Computed values

Within LDA, a thin film exposing the (001) face of ZrIn2 (ca. 14 Å thick, outermost indium exchanged for tin) is found to have a WF of 4.1 eV.
a (11-20)-oriented trigonal NiAuSnBi surface [P3m1, #156] (thickness t = 4.2 Å) was studied in r²SCAN (remark: doubtful), where its WF equals 4.2 eV.